Computed values

Calculations on the (10-10) surface of CaIr2P2 (P3221) (ending in P over Ca, from the bulk band edges) with r2SCAN yield an IP of 3.92 eV. Calculations on the (0001) surface of rhombohedral TlTbSe2 (R-3m) (top layer half a layer of Tl, then Se, from the bulk band edges) with HSE06 (remark: 4f levels left out) yield an IP of 3.77 eV. Calculations on the (001) surface of Bi2TeO6 (Cmce) (ending in half a plane of Bi2Te over O, from the bulk band edges) with HSE06 yield an IP of 5.99 eV. Calculations on the (10-1) surface of monoclinic BiIn3S6 (P2_1/m) (top layer S, then S and In, from the bulk band edges) with r2SCAN+rVV10 yield an IP of 6.80 eV.